FePI (No. 31), Ge_{P}, 1 in 8 by PBEsol (remark: doubtful: the moment doesn't fit the electron count, so bands are partly filled on this k-mesh) -> net magnetic moment of the simulation cell (spin only) 0.852 Bohr magnetons, largest atomic spin magnetic moment 0.290 Bohr magnetons
4H-SnSe₂ (No. 186), Nb_{Sn}, under -3% of biaxial strain in the (0001) plane, 1 in 8 by PBE+D3(BJ) (remark: doubtful: the moment doesn't fit the electron count, so bands are partly filled on this k-mesh) -> net magnetic moment of the simulation cell (spin only) 0.778 Bohr magnetons, largest atomic spin magnetic moment 0.270 Bohr magnetons
Ge4Te3Se, Sb substituting for Te (site 2 of 2) in a sheet, 16.7% Sb by PBE (remark: doubtful) -> net magnetic moment of the simulation cell (spin only) 0.311 Bohr magnetons, largest atomic spin magnetic moment 0.028 Bohr magnetons
InGaSe₂ (No. 187), Pb_{Ga}, 1 in 8 by vdW-DF2 (remark: doubtful: the moment doesn't fit the electron count, so bands are partly filled on this k-mesh) -> net magnetic moment of the simulation cell (spin only) 0.629 Bohr magnetons, largest atomic spin magnetic moment 0.116 Bohr magnetons
SiS₂, Ga_{Si} in a sheet, 1 in 8 by PBE+D3 -> net magnetic moment of the simulation cell (spin only) 0.999 Bohr magnetons, largest atomic spin magnetic moment 0.129 Bohr magnetons
TiSiC₂ (No. 8), P_{C} (site 8 of 8), 1 in 24 by LDA -> net magnetic moment of the simulation cell (spin only) 0.929 Bohr magnetons, largest atomic spin magnetic moment 0.184 Bohr magnetons
alpha-cristobalite SiO₂ (No. 92), B_{Si}, 12.5% B by PBE+D3 -> net magnetic moment of the simulation cell (spin only) 1 Bohr magnetons, largest atomic spin magnetic moment 0.140 Bohr magnetons
MoSTe (No. 164), N_{S}, under -0.8% of biaxial strain in the (0001) plane (on the ordered crystal's own axes), 1 in 8 by HSE03 (remark: doubtful) -> net magnetic moment of the simulation cell (spin only) 0.500 Bohr magnetons, largest atomic spin magnetic moment 0.124 Bohr magnetons
wurtzite LiI, Liᵢ×, under -1.2% of biaxial strain in the (0001) plane, 36-atom cell by PBE -> net magnetic moment of the simulation cell (spin only) 1 Bohr magnetons, largest atomic spin magnetic moment 0.066 Bohr magnetons
GaAlO₃ (No. 146), Ge_{Ga} (6-fold site), 1 in 8 by PBE -> net magnetic moment of the simulation cell (spin only) 0.925 Bohr magnetons, largest atomic spin magnetic moment 0.307 Bohr magnetons
wurtzite AlAs, Al_{As}×, 72-atom cell by r2SCAN+D3(BJ)-ATM (remark: doubtful) -> net magnetic moment of the simulation cell (spin only) 0.500 Bohr magnetons, largest atomic spin magnetic moment 0.059 Bohr magnetons
InGaAs₂ (No. 156), V_{As}× (site 3 of 6), 48-atom cell by PBEsol (remark: doubtful) -> net magnetic moment of the simulation cell (spin only) 0.331 Bohr magnetons, largest atomic spin magnetic moment 0.018 Bohr magnetons
RuAl₂ (No. 70), Co_{Ru}, 1 in 8 by r2SCAN -> net magnetic moment of the simulation cell (spin only) 1 Bohr magnetons, largest atomic spin magnetic moment 0.893 Bohr magnetons
KLaTi₂O₆ (No. 123), V_{La}×, 40-atom cell by PBE (remark: doubtful: the moment doesn't fit the electron count, so bands are partly filled on this k-mesh) -> net magnetic moment of the simulation cell (spin only) 1.37 Bohr magnetons, largest atomic spin magnetic moment 0.087 Bohr magnetons
BN (Fmm2), neutral N vacancy, 24-atom cell by rev-vdW-DF2 (remark: doubtful: the moment doesn't fit the electron count, so bands are partly filled on this k-mesh) -> net magnetic moment of the simulation cell (spin only) 0.716 Bohr magnetons, largest atomic spin magnetic moment 0.069 Bohr magnetons
Zr₂S₃Se (No. 156), V_{S}× (site 2 of 3), 24-atom cell by LDA (remark: doubtful: the moment doesn't fit the electron count, so bands are partly filled on this k-mesh) -> net magnetic moment of the simulation cell (spin only) 1.664 Bohr magnetons, largest atomic spin magnetic moment 0.454 Bohr magnetons
Sc₃Al₂N₅ (No. 166), V_{Al}×, 40-atom cell by PBE (remark: doubtful: the moment doesn't fit the electron count, so bands are partly filled on this k-mesh) -> net magnetic moment of the simulation cell (spin only) 1.519 Bohr magnetons, largest atomic spin magnetic moment 0.203 Bohr magnetons
rock-salt SrTe (Fm-3m), I substituting for Te, 1 in 16 by rSCAN (remark: doubtful) -> net magnetic moment of the simulation cell (spin only) 0.009 Bohr magnetons, largest atomic spin magnetic moment 0.000 Bohr magnetons
graphite (C) (No. 194), Fᵢ×, 36-atom cell by r2SCAN (remark: doubtful: the moment doesn't fit the electron count, so bands are partly filled on this k-mesh) -> net magnetic moment of the simulation cell (spin only) 0.556 Bohr magnetons, largest atomic spin magnetic moment 0.068 Bohr magnetons
chalcopyrite CuInSe2 (I-42d), neutral Cu-on-Se antisite, 32-atom cell by PBEsol (remark: doubtful) -> net magnetic moment of the simulation cell (spin only) 0.442 Bohr magnetons, largest atomic spin magnetic moment 0.038 Bohr magnetons
Ca₂GeO₄ (No. 14), Cl_{O} (site 2 of 4), 1 in 16 by PBE -> net magnetic moment of the simulation cell (spin only) 1 Bohr magnetons, largest atomic spin magnetic moment 0.367 Bohr magnetons
HCdOCl (No. 186), S_{Cl}, 1 in 8 by MS2 -> net magnetic moment of the simulation cell (spin only) 1 Bohr magnetons, largest atomic spin magnetic moment 0.441 Bohr magnetons
CaC₂ (No. 139), V_{C}×, 48-atom cell by r2SCAN+rVV10 (remark: doubtful: the moment doesn't fit the electron count, so bands are partly filled on this k-mesh) -> net magnetic moment of the simulation cell (spin only) 2.148 Bohr magnetons, largest atomic spin magnetic moment 1.550 Bohr magnetons
Al₂TaNbN₄O₂ (No. 1), C_{N} (site 2 of 4), 12.5% C by PBE -> net magnetic moment of the simulation cell (spin only) 1 Bohr magnetons, largest atomic spin magnetic moment 0.392 Bohr magnetons